[r²SCAN] amorphous In-Zn mixed oxide with a molar In-to-Zn ratio of 2:1, Zn atom (bonded to 4 O; 2.98 Å from the defect) at interstitial H (charge +1; as a hydroxyl; nearest metals Zn at 2.4 Å, Zn at 2.6 Å, In at 2.7 Å, In at 2.9 Å and In at 2.9 Å) (remark: not checked against measurements; a learned potential made the glass; without the cell's charged background, about 0.2 eV higher per unit of positive charge; with the core hole its sign may differ): Zn 1s binding energy shift in the initial-state approximation, relative to the Zn mean in the pristine film = 0.55 eV, Zn 1s binding energy shift in the initial-state approximation, relative to the same atom without the defect = 0.01 eV
[r²SCAN] amorphous In-Ga-Zn oxide (In:Ga:Zn = 3:1:1), Zn atom (bonded to 5 O; 2.32 Å from the defect) at interstitial H (charge -1; as a hydroxyl; nearest metals Zn at 2.3 Å, In at 2.4 Å, In at 2.5 Å, In at 3.0 Å and In at 3.2 Å) (remark: not checked against measurements; a learned potential made the glass; it may ionize in a larger cell; metals trap two of the electrons, and in HSE06 such forms are almost never as stable as charge +1; without the cell's charged background, about 0.2 eV higher per unit of positive charge; with the core hole its sign may differ): Zn 1s binding energy shift in the initial-state approximation, relative to the Zn mean in the pristine film = -0.10 eV, Zn 1s binding energy shift in the initial-state approximation, relative to the same atom without the defect = -0.38 eV
[r²SCAN] amorphous 5:1:6 indium-gallium-zinc oxide, Zn atom (bonded to 5 O; 2.81 Å from the defect) at an O vacancy with one H 2.7 Å away (charge -1; as H on metal; the missing O was bonded to 1 In and 3 Zn; the metals nearest to the vacant site are Zn at 1.6 Å, Zn at 1.8 Å, In at 2.0 Å, Zn at 2.2 Å and Zn at 3.1 Å) (remark: not checked against measurements; a learned potential made the glass; it may ionize in a larger cell; metals trap two of the electrons, and in HSE06 such forms are almost never as stable as charge +1; without the cell's charged background, about 0.2 eV higher per unit of positive charge; with the core hole its sign may differ): Zn 1s binding energy shift in the initial-state approximation, relative to the Zn mean in the pristine film = -0.25 eV, Zn 1s binding energy shift in the initial-state approximation, relative to the same atom without the defect = 0.06 eV
[r²SCAN] amorphous In-Zn mixed oxide with a molar In-to-Zn ratio of 1:5, Zn atom (bonded to 4 O; 2.27 Å from the defect) at interstitial H (charge +1; as a hydroxyl; nearest metals Zn at 2.3 Å, Zn at 2.4 Å, Zn at 2.5 Å, Zn at 2.5 Å and Zn at 2.8 Å) (remark: not checked against measurements; a learned potential made the glass; without the cell's charged background, about 0.2 eV higher per unit of positive charge; with the core hole its sign may differ): Zn 1s binding energy shift in the initial-state approximation, relative to the Zn mean in the pristine film = -0.20 eV, Zn 1s binding energy shift in the initial-state approximation, relative to the same atom without the defect = 0.06 eV
[r²SCAN] amorphous 10:1:1 indium-gallium-zinc oxide, Zn atom (bonded to 4 O; 3.83 Å from the defect) at interstitial H (charge -1; as H on metal; nearest metals In at 1.9 Å, In at 2.0 Å, Zn at 2.5 Å, In at 3.0 Å and In at 3.6 Å) (remark: not checked against measurements; a learned potential made the glass; usually not the lowest form at this charge; without the cell's charged background, about 0.2 eV higher per unit of positive charge; with the core hole its sign may differ): Zn 1s binding energy shift in the initial-state approximation, relative to the Zn mean in the pristine film = -0.17 eV, Zn 1s binding energy shift in the initial-state approximation, relative to the same atom without the defect = -0.10 eV
[r²SCAN] amorphous In-Zn mixed oxide with a molar In-to-Zn ratio of 1:3, Zn atom (bonded to 4 O; 3.71 Å from the defect) at an O vacancy holding one H (charge +1; as H on metal; the missing O was bonded to 4 Zn; nearest metals Zn at 1.9 Å, Zn at 2.0 Å, Zn at 2.0 Å, Zn at 3.0 Å and Zn at 3.5 Å) (remark: not checked against measurements; a learned potential made the glass; without the cell's charged background, about 0.2 eV higher per unit of positive charge; with the core hole its sign may differ): Zn 1s binding energy shift in the initial-state approximation, relative to the Zn mean in the pristine film = -0.34 eV, Zn 1s binding energy shift in the initial-state approximation, relative to the same atom without the defect = -0.02 eV
[r²SCAN] amorphous 2:1:3 indium-gallium-zinc oxide, Zn atom (bonded to 4 O; 3.82 Å from the defect) at an O vacancy (charge 0; the missing O was bonded to 2 In, 1 Ga and 1 Zn; nearest metals In at 1.7 Å, Zn at 1.9 Å, Ga at 2.1 Å, In at 2.7 Å and Zn at 3.7 Å) (remark: not checked against measurements; a learned potential made the glass; with the core hole its sign may differ): Zn 1s binding energy shift in the initial-state approximation, relative to the Zn mean in the pristine film = -0.05 eV, Zn 1s binding energy shift in the initial-state approximation, relative to the same atom without the defect = -0.05 eV
[r²SCAN] amorphous 5:1:3 indium-gallium-zinc oxide, Zn atom (bonded to 4 O; 2.91 Å from the defect) at an O vacancy with one H 3.7 Å away (charge +1; as H on metal; the missing O was bonded to 3 In and 1 Zn; the metals nearest to the vacant site are Zn at 1.6 Å, In at 2.1 Å, In at 2.6 Å, Zn at 3.0 Å and In at 3.0 Å) (remark: not checked against measurements; a learned potential made the glass; without the cell's charged background, about 0.2 eV higher per unit of positive charge; with the core hole its sign may differ): Zn 1s binding energy shift in the initial-state approximation, relative to the Zn mean in the pristine film = -0.04 eV, Zn 1s binding energy shift in the initial-state approximation, relative to the same atom without the defect = 0.13 eV
[r²SCAN] amorphous Ga-Zn mixed oxide with a molar Ga-to-Zn ratio of 1:5, Zn atom (bonded to 4 O; 3.51 Å from the defect) at an O vacancy (charge +2; the missing O was bonded to 1 Ga and 2 Zn; nearest metals Zn at 1.8 Å, Zn at 1.8 Å, Ga at 2.9 Å, Zn at 3.1 Å and Zn at 3.5 Å) (remark: not checked against measurements; a learned potential made the glass; without the cell's charged background, about 0.2 eV higher per unit of positive charge; with the core hole its sign may differ): Zn 1s binding energy shift in the initial-state approximation, relative to the Zn mean in the pristine film = -0.40 eV, Zn 1s binding energy shift in the initial-state approximation, relative to the same atom without the defect = 0.01 eV
[r²SCAN] amorphous Ga-Zn oxide (Ga:Zn = 2:1), Zn atom (bonded to 3 O; to 4 O without the defect; 3.68 Å from the defect) at interstitial H (charge -1; as a hydroxyl; nearest metals Ga at 2.5 Å, Zn at 2.5 Å, Zn at 2.5 Å, Ga at 3.0 Å and Ga at 3.0 Å) (remark: not checked against measurements; a learned potential made the glass; metals trap two of the electrons; includes a lasting rearrangement of the glass; without the cell's charged background, about 0.2 eV higher per unit of positive charge; with the core hole its sign may differ): Zn 1s binding energy shift in the initial-state approximation, relative to the Zn mean in the pristine film = 0.88 eV, Zn 1s binding energy shift in the initial-state approximation, relative to the same atom without the defect = 0.80 eV
[r²SCAN] amorphous In-Zn oxide (In:Zn = 1:2), Zn atom (bonded to 4 O; 3.43 Å from the defect) at interstitial H (charge -1; as a hydroxyl; nearest metals Zn at 2.5 Å, Zn at 2.7 Å, In at 2.8 Å, Zn at 2.8 Å and In at 3.1 Å) (remark: not checked against measurements; a learned potential made the glass; it may ionize in a larger cell; metals trap two of the electrons, and in HSE06 such forms are almost never as stable as charge +1; includes a lasting rearrangement of the glass; without the cell's charged background, about 0.2 eV higher per unit of positive charge; with the core hole its sign may differ): Zn 1s binding energy shift in the initial-state approximation, relative to the Zn mean in the pristine film = -0.01 eV, Zn 1s binding energy shift in the initial-state approximation, relative to the same atom without the defect = 0.10 eV
[r²SCAN] amorphous 1:4:1 indium-gallium-zinc oxide, Zn atom (neighbours O at 1.91, 1.97 and 2.01 Å; H at 1.71 Å; nearest metal Zn at 2.71 Å; 1.71 Å from the defect) at an O vacancy holding one H (charge +1; as H on metal; the missing O was bonded to 1 In, 1 Ga and 2 Zn; nearest metals Zn at 1.9 Å, Zn at 1.9 Å, In at 2.2 Å, Ga at 2.5 Å and Ga at 3.6 Å) (remark: not checked against measurements; a learned potential made the glass; without the cell's charged background, about 0.2 eV higher per unit of positive charge; with the core hole its sign may differ): Zn 1s binding energy shift in the initial-state approximation, relative to the Zn mean in the pristine film = 0.93 eV, Zn 1s binding energy shift in the initial-state approximation, relative to the same atom without the defect = 0.95 eV
[r²SCAN] amorphous In-Zn oxide (In:Zn = 1:1), Zn atom (bonded to 4 O; to 3 O without the defect; 3.52 Å from the defect) at interstitial H (charge -1; as a hydroxyl; nearest metals Zn at 2.4 Å, Zn at 2.5 Å, Zn at 2.6 Å, Zn at 2.8 Å and In at 3.3 Å) (remark: not checked against measurements; a learned potential made the glass; it may ionize in a larger cell; metals trap two of the electrons, and in HSE06 such forms are almost never as stable as charge +1; without the cell's charged background, about 0.2 eV higher per unit of positive charge; with the core hole its sign may differ): Zn 1s binding energy shift in the initial-state approximation, relative to the Zn mean in the pristine film = 0.41 eV, Zn 1s binding energy shift in the initial-state approximation, relative to the same atom without the defect = -0.19 eV
[r²SCAN] amorphous 1:2:1 indium-gallium-zinc oxide, Zn atom (bonded to 4 O; 2.97 Å from the defect) at an O vacancy holding one H (charge -1; as H on metal; the missing O was bonded to 1 In and 2 Ga; nearest metals Ga at 1.9 Å, Ga at 1.9 Å, Zn at 3.0 Å, Ga at 3.1 Å and Ga at 3.2 Å) (remark: not checked against measurements; a learned potential made the glass; it may ionize in a larger cell; metals trap two of the electrons, and in HSE06 such forms are almost never as stable as charge +1; includes a lasting rearrangement of the glass; without the cell's charged background, about 0.2 eV higher per unit of positive charge; with the core hole its sign may differ): Zn 1s binding energy shift in the initial-state approximation, relative to the Zn mean in the pristine film = 0.23 eV, Zn 1s binding energy shift in the initial-state approximation, relative to the same atom without the defect = -0.10 eV
[r²SCAN] amorphous Ga-Zn mixed oxide with a molar Ga-to-Zn ratio of 1:2, Zn atom (bonded to 4 O; 2.45 Å from the defect) at interstitial H (charge -1; as a hydroxyl; nearest metals Ga at 2.3 Å, Zn at 2.4 Å, Ga at 2.6 Å, Ga at 2.7 Å and Zn at 2.8 Å) (remark: not checked against measurements; a learned potential made the glass; it may ionize in a larger cell; metals trap two of the electrons, and in HSE06 such forms are almost never as stable as charge +1; without the cell's charged background, about 0.2 eV higher per unit of positive charge; with the core hole its sign may differ): Zn 1s binding energy shift in the initial-state approximation, relative to the Zn mean in the pristine film = 0.05 eV, Zn 1s binding energy shift in the initial-state approximation, relative to the same atom without the defect = -0.24 eV
[r²SCAN] amorphous In-Ga-Zn oxide (In:Ga:Zn = 1:1:4), Zn atom (bonded to 3 O; to 4 O without the defect; 1.80 Å from the defect) at an O vacancy (charge 0; the missing O was bonded to 4 Zn; nearest metals Zn at 1.6 Å, Zn at 1.7 Å, Zn at 1.8 Å, Zn at 1.8 Å and Ga at 3.5 Å) (remark: not checked against measurements; a learned potential made the glass; with the core hole its sign may differ): Zn 1s binding energy shift in the initial-state approximation, relative to the Zn mean in the pristine film = 0.85 eV, Zn 1s binding energy shift in the initial-state approximation, relative to the same atom without the defect = 1.01 eV
[r²SCAN] a-InGaZnO4 obtained at a quenching rate of 270 K ps⁻¹, Zn atom (bonded to 4 O; 2.30 Å from the defect) at interstitial H (charge +1; as a hydroxyl; nearest metals Zn at 2.3 Å, Zn at 2.5 Å, Ga at 2.7 Å, Ga at 3.0 Å and In at 3.0 Å) (remark: not checked against measurements; a learned potential made the glass; without the cell's charged background, about 0.2 eV higher per unit of positive charge; with the core hole its sign may differ): Zn 1s binding energy shift in the initial-state approximation, relative to the Zn mean in the pristine film = 0.17 eV, Zn 1s binding energy shift in the initial-state approximation, relative to the same atom without the defect = 0.45 eV
[r²SCAN] amorphous 2:1:2 indium-gallium-zinc oxide, Zn atom (bonded to 5 O; to 4 O without the defect; 2.65 Å from the defect) at interstitial H (charge -1; as a hydroxyl; nearest metals Zn at 2.6 Å, Zn at 2.7 Å, In at 2.7 Å, Ga at 3.0 Å and Zn at 3.2 Å) (remark: not checked against measurements; a learned potential made the glass; it may ionize in a larger cell; metals trap two of the electrons, and in HSE06 such forms are almost never as stable as charge +1; includes a lasting rearrangement of the glass; without the cell's charged background, about 0.2 eV higher per unit of positive charge; with the core hole its sign may differ): Zn 1s binding energy shift in the initial-state approximation, relative to the Zn mean in the pristine film = -0.20 eV, Zn 1s binding energy shift in the initial-state approximation, relative to the same atom without the defect = -0.13 eV
[r²SCAN] amorphous In-Zn oxide (In:Zn = 5:1), Zn atom (bonded to 5 O; to 4 O without the defect; 2.60 Å from the defect) at an O vacancy (charge +2; the missing O was bonded to 2 In and 1 Zn; nearest metals Zn at 2.1 Å, In at 2.5 Å, In at 2.5 Å, Zn at 2.6 Å and In at 3.4 Å) (remark: not checked against measurements; a learned potential made the glass; without the cell's charged background, about 0.2 eV higher per unit of positive charge; with the core hole its sign may differ): Zn 1s binding energy shift in the initial-state approximation, relative to the Zn mean in the pristine film = -0.13 eV, Zn 1s binding energy shift in the initial-state approximation, relative to the same atom without the defect = -0.02 eV
[r²SCAN] amorphous 3:2:1 indium-gallium-zinc oxide, Zn atom (bonded to 4 O; to 5 O without the defect; 3.97 Å from the defect) at interstitial H (charge -1; as H on metal; nearest metals Zn at 1.7 Å, In at 1.8 Å, In at 2.6 Å, In at 3.3 Å and Ga at 3.7 Å) (remark: not checked against measurements; a learned potential made the glass; usually not the lowest form at this charge; without the cell's charged background, about 0.2 eV higher per unit of positive charge; with the core hole its sign may differ): Zn 1s binding energy shift in the initial-state approximation, relative to the Zn mean in the pristine film = 0.41 eV, Zn 1s binding energy shift in the initial-state approximation, relative to the same atom without the defect = 0.22 eV
[r²SCAN] amorphous Ga-Zn mixed oxide with a molar Ga-to-Zn ratio of 5:1, Zn atom (bonded to 5 O; to 4 O without the defect; 3.85 Å from the defect) at interstitial H (charge -1; as H on metal; nearest metals Ga at 1.6 Å, Zn at 2.2 Å, Zn at 2.8 Å, Ga at 2.9 Å and Ga at 3.0 Å) (remark: not checked against measurements; a learned potential made the glass; usually not the lowest form at this charge; without the cell's charged background, about 0.2 eV higher per unit of positive charge; with the core hole its sign may differ): Zn 1s binding energy shift in the initial-state approximation, relative to the Zn mean in the pristine film = -0.15 eV, Zn 1s binding energy shift in the initial-state approximation, relative to the same atom without the defect = -0.05 eV
[r²SCAN] amorphous 1:3:6 indium-gallium-zinc oxide, Zn atom (bonded to 4 O; 3.14 Å from the defect) at interstitial H (charge -1; as a hydroxyl; nearest metals Ga at 2.5 Å, Zn at 2.5 Å, In at 3.0 Å, In at 3.0 Å and Ga at 3.0 Å) (remark: not checked against measurements; a learned potential made the glass; it may ionize in a larger cell; metals trap two of the electrons, and in HSE06 such forms are almost never as stable as charge +1; without the cell's charged background, about 0.2 eV higher per unit of positive charge; with the core hole its sign may differ): Zn 1s binding energy shift in the initial-state approximation, relative to the Zn mean in the pristine film = -0.47 eV, Zn 1s binding energy shift in the initial-state approximation, relative to the same atom without the defect = -0.01 eV
[r²SCAN] amorphous 3:1:2 indium-gallium-zinc oxide, Zn atom (bonded to 4 O; 3.50 Å from the defect) at an O vacancy (charge 0; the missing O was bonded to 3 In; nearest metals In at 1.9 Å, In at 1.9 Å, In at 2.3 Å, Zn at 3.5 Å and Zn at 3.5 Å) (remark: not checked against measurements; a learned potential made the glass; with the core hole its sign may differ): Zn 1s binding energy shift in the initial-state approximation, relative to the Zn mean in the pristine film = 0.23 eV, Zn 1s binding energy shift in the initial-state approximation, relative to the same atom without the defect = -0.06 eV
[r²SCAN] amorphous 2:3:1 indium-gallium-zinc oxide, Zn atom (bonded to 5 O; 3.35 Å from the defect) at an O vacancy with one H 6.0 Å away (charge -1; as H on metal; the missing O was bonded to 1 In and 2 Ga; the metals nearest to the vacant site are In at 2.0 Å, Zn at 2.3 Å, Ga at 2.5 Å, Ga at 3.0 Å and In at 3.1 Å) (remark: not checked against measurements; a learned potential made the glass; it may ionize in a larger cell; metals trap two of the electrons, and in HSE06 such forms are almost never as stable as charge +1; without the cell's charged background, about 0.2 eV higher per unit of positive charge; with the core hole its sign may differ): Zn 1s binding energy shift in the initial-state approximation, relative to the Zn mean in the pristine film = -0.45 eV, Zn 1s binding energy shift in the initial-state approximation, relative to the same atom without the defect = -0.10 eV
[r²SCAN] amorphous 2:1:1 indium-gallium-zinc oxide, Zn atom (neighbours O at 1.90, 1.92 and 2.15 Å; H at 1.70 Å; nearest metal In at 2.88 Å; 1.7 Å from the defect) at an O vacancy holding one H (charge -1; as H on metal; the missing O was bonded to 3 In and 1 Zn; nearest metals Zn at 1.7 Å, In at 1.9 Å, In at 2.0 Å, In at 2.4 Å and Ga at 3.7 Å) (remark: not checked against measurements; a learned potential made the glass; it may ionize in a larger cell; metals trap two of the electrons, and in HSE06 such forms are almost never as stable as charge +1; without the cell's charged background, about 0.2 eV higher per unit of positive charge; with the core hole its sign may differ): Zn 1s binding energy shift in the initial-state approximation, relative to the Zn mean in the pristine film = 0.70 eV, Zn 1s binding energy shift in the initial-state approximation, relative to the same atom without the defect = 0.80 eV
[r²SCAN] amorphous Ga-Zn oxide (Ga:Zn = 1:1), Zn atom (bonded to 4 O; 3.67 Å from the defect) at an O vacancy (charge +2; the missing O was bonded to 1 Ga and 3 Zn; nearest metals Ga at 2.1 Å, Zn at 2.2 Å, Zn at 2.3 Å, Zn at 2.4 Å and Zn at 3.7 Å) (remark: not checked against measurements; a learned potential made the glass; without the cell's charged background, about 0.2 eV higher per unit of positive charge; with the core hole its sign may differ): Zn 1s binding energy shift in the initial-state approximation, relative to the Zn mean in the pristine film = -0.05 eV, Zn 1s binding energy shift in the initial-state approximation, relative to the same atom without the defect = 0.37 eV